DFT results

Task: estimate the DFT-r2SCAN result for the 13 non-hydroxyl O atoms (those within 4 Å of the defect) at interstitial H (charge -1; as a hydroxyl; nearest metals Zn at 2.4 Å, Ga at 2.4 Å, Ga at 2.8 Å, Ga at 3.4 Å and Ga at 3.6 Å) in amorphous InGaZnO4 quenched at 270 K/ps (remark: not checked against measurements; a learned potential made the glass; metals trap two of the electrons, and in HSE06 such forms are almost never as stable as charge +1; includes a lasting rearrangement of the glass; without the cell's charged background, about 0.2 eV higher per unit of positive charge).
Answer: mean initial-state O 1s core-level shift (CLS) in binding energy vs. the same atoms without the defect -0.12 eV

Task: estimate the transition-state theory on optB88-vdW//r2SCAN+rVV10 result for the reaction Ru(tmm)(CO)3 → Ru(tmm)(CO)2* + CO* (Ru(tmm)(CO)3 = tricarbonyl(trimethylenemethane)ruthenium) at a full inhibitor layer of iodoethane (bound by EtI → C2H4* + I* + ½ H2; 2.5 per nm²) on bare Ru(0001) surface (1.57 nm² cell, gas at 10 Pa) (remark: not checked against measurements; from a constrained structure, not a true saddle; the inhibitors move aside, over an unknown barrier; the top may be a constrained point on the way into the layer; with estimated vibrations).
Answer: log10 of net reaction events per site per second at 150 °C, disregarding competing reactions -6.4, log10 of net reaction events per site per second at 250 °C, disregarding competing reactions -5.8 and log10 of net reaction events per site per second at 350 °C, disregarding competing reactions -7.0

Q: What does ωB97M-V//r2SCAN+rVV10 give for the reaction O-[C5H13O2Si]* + Hf(NMe2)4 → O-Hf(NMe2)3* + [C5H13O2Si]NMe2 (Hf(NMe2)4 = tetrakis(dimethylamido)hafnium) at a full inhibitor layer of trimethoxy(propyl)silane (bound by Si(nPr)(OMe)3 + H* → SiC5H13O2* + CH4O; 1.6 per nm²) on a-Ta2O5 (4.7 OH/nm²) (1.27 nm² cell) (remark: not checked against measurements; an unconfirmed saddle; one patch of a glass that a learned potential made; the slab has a lower form)?
A: The transition-state level, with the zero of energy at the separated reactants is 0.51 eV and the ΔE‡ (from the adsorbed state) is 1.49 eV.

Task: estimate the PBEsol on HSE06 geometries result for interstitial H in zinc-blende SiGe [F-43m] (an ordered alloy, charge 0, spin 1/2, about C3v symmetry, nucleus: Si with 4 Ge at 2.40 to 2.41 Å, 6.11 Å from the atom with the most spin, mean of 3 alike) (remark: this charge is never the stable one; probably depends on the cell's size; sensitive to the k-mesh; the isotropic part lacks core polarization).
Answer: isotropic hyperfine constant a(²⁹Si) -1.52 MHz and anisotropic HF interaction constant b for ²⁹Si (defined by A∥ = a + 2b) -1.04 MHz

Q: What does r2SCAN on r2SCAN+rVV10 geometries give for a C atom (bonded to 2 F, and to Ni of the surface) of intact adsorbed CF2 on pristine NiAl(110) (coverage 1.08 per nm²) (remark: at best metastable, as a reacted form is lower)?
A: The ground-state QTAIM charge of C is 1.11 e, the C Bader charge (core-hole state, incl. hole charge) is 0.36 e and the number of electrons gained by the adsorbate on core-hole formation from Bader analysis, which overestimates the charge transfer is 1.20.

Task: estimate the optB88-vdW//r2SCAN+rVV10 result for the reaction [C6H5S]* + Hf(NMe2)4 → NMe2* + [C6H5S]Hf(NMe2)3 (Hf(NMe2)4 = tetrakis(dimethylamido)hafnium) at a full inhibitor layer of benzenethiol (bound by PhSH + OH* → C6H5S* + H2O; 4.2 per nm²), less one molecule per cell, on a-HfO2 (6.7 OH/nm²) (1.19 nm² cell) (remark: not checked against measurements; one patch of a glass that a learned potential made).
Answer: reaction energy before product desorption, relative to the separated reactants -1.02 eV

Task: estimate the rev-vdW-DF2 result for dissociation of surface-bound cyclo[CH2CH2CH2CH2CH2CH2] into cyclo[CH2CH2CH2CH2CH2CH]* and H* on RuAl(100) terminated by Al.
Answer: C-H bond length in the transition state (breaking bond) 1.56 Å, TS imaginary mode frequency with a frozen slab (absolute value) 1307 cm-1, net charge on the adsorbate at the saddle point (Bader partitioning) -0.67 e and ZPE correction to the forward barrier -0.16 eV

Task: estimate the HSE06+rVV10 on r2SCAN+rVV10 geometries result for lone molybdenum atom on a free-standing one-layer 1H-WS2 membrane with a top-side S vacancy dimer (remark: the same calculation in r2SCAN+rVV10 missed its lab check).
Answer: binding strength at the deepest site, measured from the isolated atom (positive if bound) 4.01 eV, energy at the penetration transition state, referenced to the free atom 0.27 eV, energy at the global minimum site vs. adatom on the pristine sheet -3.22 eV and energy at the through-sheet saddle point with respect to an adatom on the defect-free sheet 1.07 eV